non-crystalline HfO2 carrying 6.7 OH per nm² of surface, reacted HBr (split into Br (with no bond to the surface) and H (on O)), surface coverage 0.84 nm⁻² / r2SCAN on r2SCAN+rVV10 geometries (remark: one small patch, and a learned potential made the glass; other products may be lower) / adsorbate-induced VL shift vs. the surface before adsorption: 0.91 eV
Si(100)-(2×1) with two H atoms per dimer, one at each end, reacted CH2 (turned into CH3 (with H from the slab, on Si)), surface coverage 0.85 nm⁻² / r2SCAN on r2SCAN+rVV10 geometries (remark: other products may be lower) / adsorbate-induced VL shift vs. the surface before adsorption: -0.16 eV
non-crystalline SiO2 carrying 4.1 OH per nm² of surface, reacted BF3 (split into BF2 (on O) and F (on Si)), surface coverage 0.69 nm⁻² / r2SCAN on r2SCAN+rVV10 geometries (remark: one small patch, and a learned potential made the glass; the surface is metastable, as it has a lower form; other products may be lower) / adsorbate-induced VL shift vs. the surface before adsorption: -0.06 eV
hydroxyl-terminated α-Al2O3(0001) at a bridging OH coverage of 15.3 nm⁻², intact adsorbed AlCl, surface coverage 0.73 nm⁻² / r2SCAN on r2SCAN+rVV10 geometries (remark: partly dissociated, with a bond stretched by over 18%) / adsorbate-induced VL shift vs. the surface before adsorption: 1.52 eV
amorphous Si3N4 (NH2: 4.3 nm⁻², NH: 4.3 nm⁻²), intact adsorbed HfF4, surface coverage 0.86 nm⁻² / r2SCAN on r2SCAN+rVV10 geometries (remark: one small patch, and a learned potential made the glass; the surface is metastable, as it has a lower form) / adsorbate-induced VL shift vs. the surface before adsorption: 1.44 eV
non-crystalline InGaZnO4 carrying 6.9 OH per nm² of surface, intact adsorbed acetic acid, surface coverage 0.86 nm⁻² / r2SCAN on r2SCAN+rVV10 geometries (remark: one small patch, and a learned potential made the glass; the surface is metastable, as it has a lower form) / adsorbate-induced VL shift vs. the surface before adsorption: -0.42 eV